## glassy InGaZnO4, Zn atom (bonded to 5 O; to 4 O without the defect; 2.40 Å from the defect) at interstitial H (charge -1; as a hydroxyl; nearest metals Zn at 2.4 Å, Zn at 2.5 Å, In at 2.6 Å, Zn at 3.0 Å and Ga at 3.4 Å)
LAK on r2SCAN geometries results
remark: such values missed their lab check; a learned potential made the glass; metals trap two of the electrons, and in HSE06 such forms are almost never as stable as charge +1
quadrupole coupling C_Q of ⁶⁷Zn: 23.9 MHz